First-principles data

Within r²SCAN, a (110)-oriented surface of Ti3P [I-4, No. 82] is found to have a work function of 3.3 eV.
A (170)-oriented surface of Zr3P [Cmcm, No. 63] was studied in r²SCAN, where its work function equals 3.6 eV.